Formula, Symmetry, Theory, Density of states within about 0.4 eV of the Fermi energy [states/eV per atom], Spin polarization near the Fermi level [%], Largest on-site spin moment [μ_B]
O6RuSr2Zr, I4/m, LDA, 0.342, -43.29, 1.026